DFT results

* slab model of the tetragonal HfO2 (110) surface (P42/nmc, free-standing, 6 cation layers), indexed on a 3.6 × 3.6 × 5.2 Å cell, with 1 × (O replaced by 2 Cl) on each face per 26 Å² cell: r²SCAN+rVV10 (remark: not checked against measurements; the film left that phase as it relaxed, and what it became depends on the search) mean cation Bader charge in cation layer 1 (counted from the surface, mean of both faces) 2.54 e, mean cation Bader charge in cation layer 2 (counted from the surface, mean of both faces) 2.65 e, mean cation Bader charge in cation layer 3 (counted from the surface, mean of both faces) 2.65 e
* a free-standing (01-12) film of 6 cation layers cut from α (corundum, R-3c) Ga2O3, indexed on a 5.0 × 5.0 × 13.4 Å cell, bare: r²SCAN+rVV10 (remark: not checked against measurements) mean cation Bader charge in cation layer 1 (counted from the surface, mean of both faces) 1.92 e, mean cation Bader charge in cation layer 2 (counted from the surface, mean of both faces) 1.96 e, mean cation Bader charge in cation layer 3 (counted from the surface, mean of both faces) 1.98 e
* Pca2_1 ZrO2 (011) slab in vacuum (8 cation layers), polar axis c, 1×2 cell, with 1 × (O²⁻ added on the positive face and O²⁻ taken off on the negative face) per 76 Å² cell: r²SCAN+rVV10 (remark: not checked against measurements) mean cation Bader charge in cation layer 1 (counted from the polarization's positive face) 2.59 e, mean cation Bader charge in cation layer 2 (counted from the polarization's positive face) 2.66 e, mean cation Bader charge in cation layer 3 (counted from the polarization's positive face) 2.68 e, mean cation Bader charge in cation layer 4 (counted from the polarization's positive face) 2.68 e, mean cation Bader charge in cation layer 5 (counted from the polarization's positive face) 2.68 e, mean cation Bader charge in cation layer 6 (counted from the polarization's positive face) 2.67 e
* slab model of the tetragonal Hf0.5Zr0.5O2 (100) surface (P42/nmc, free-standing, 8 cation layers), indexed on a 3.6 × 3.6 × 5.2 Å cell, Hf and Zr in alternate planes, at +3% biaxial strain, bare: r²SCAN+rVV10 (remark: not checked against measurements; it may have no barrier to the lower form; only metastable) mean cation Bader charge in cation layer 1 (counted from the surface, mean of both faces) 2.58 e, mean cation Bader charge in cation layer 2 (counted from the surface, mean of both faces) 2.64 e, mean cation Bader charge in cation layer 3 (counted from the surface, mean of both faces) 2.68 e, mean cation Bader charge in cation layer 4 (counted from the surface, mean of both faces) 2.67 e
* unsupported (110) nanosheet of 12 cation layers taken from cubic rock-salt MgO (Fm-3m), bare: r²SCAN+rVV10 (remark: not checked against measurements) mean cation Bader charge in cation layer 1 (counted from the surface, mean of both faces) 1.65 e, mean cation Bader charge in cation layer 2 (counted from the surface, mean of both faces) 1.66 e, mean cation Bader charge in cation layer 3 (counted from the surface, mean of both faces) 1.67 e, mean cation Bader charge in cation layer 4 (counted from the surface, mean of both faces) 1.67 e, mean cation Bader charge in cation layer 5 (counted from the surface, mean of both faces) 1.67 e, mean cation Bader charge in cation layer 6 (counted from the surface, mean of both faces) 1.67 e
* theta-Al2O3 (001) slab model (space group C2/m, 6 cation layers, no substrate), indexed on a 11.8 × 2.9 × 5.6 Å cell, 2×1 cell, with 2 HF taken up on each face per 34 Å² cell: r²SCAN+rVV10 (remark: not checked against measurements) mean cation Bader charge in cation layer 1 (counted from the surface, mean of both faces) 2.51 e, mean cation Bader charge in cation layer 2 (counted from the surface, mean of both faces) 2.50 e, mean cation Bader charge in cation layer 3 (counted from the surface, mean of both faces) 2.50 e
* a free-standing (111) film of 5 cation layers cut from cubic (fluorite, Fm-3m) CeO2, with 1 H2O taken up on each face per 51 Å² cell: r²SCAN+rVV10 (remark: not checked against measurements) mean cation Bader charge in cation layer 1 (counted from the surface, mean of both faces) 2.37 e, mean cation Bader charge in cation layer 2 (counted from the surface, mean of both faces) 2.39 e, mean cation Bader charge in cation layer 3 (counted from the surface, mean of both faces) 2.39 e
* a free-standing (0001) film of 4 cation layers cut from hexagonal (P-3m1) La2O3, indexed on a 3.9 × 3.9 × 6.1 Å cell, bare: r²SCAN+rVV10 (remark: not checked against measurements) mean cation Bader charge in cation layer 1 (counted from the surface, mean of both faces) 2.08 e, mean cation Bader charge in cation layer 2 (counted from the surface, mean of both faces) 2.08 e
* a free-standing (11-20) film of 8 cation layers cut from wurtzite (P63mc) ZnO, bare: r²SCAN+rVV10 (remark: not checked against measurements) mean cation Bader charge in cation layer 1 (counted from the surface, mean of both faces) 1.22 e, mean cation Bader charge in cation layer 2 (counted from the surface, mean of both faces) 1.26 e, mean cation Bader charge in cation layer 3 (counted from the surface, mean of both faces) 1.26 e, mean cation Bader charge in cation layer 4 (counted from the surface, mean of both faces) 1.27 e
* free-standing (110) film of 11 cation layers cut from zinc blende (F-43m) GaN, indexed on a 4.5 × 4.5 × 4.5 Å cell, bare: r²SCAN+rVV10 (remark: not checked against measurements) mean cation Bader charge in cation layer 1 (counted from the surface, mean of both faces) 1.52 e, mean cation Bader charge in cation layer 2 (counted from the surface, mean of both faces) 1.60 e, mean cation Bader charge in cation layer 3 (counted from the surface, mean of both faces) 1.60 e, mean cation Bader charge in cation layer 4 (counted from the surface, mean of both faces) 1.61 e, mean cation Bader charge in cation layer 5 (counted from the surface, mean of both faces) 1.61 e, mean cation Bader charge in cation layer 6 (counted from the surface, mean of both faces) 1.61 e
* unsupported 6-cation-layer slab model of the brookite TiO2 (001) surface, indexed on a 9.2 × 5.4 × 5.1 Å cell, in-plane lattice relaxed, with areas as cut, bare: r²SCAN+rVV10 (remark: not checked against measurements) mean cation Bader charge in cation layer 1 (counted from the surface, mean of both faces) 2.24 e, mean cation Bader charge in cation layer 2 (counted from the surface, mean of both faces) 2.33 e, mean cation Bader charge in cation layer 3 (counted from the surface, mean of both faces) 2.35 e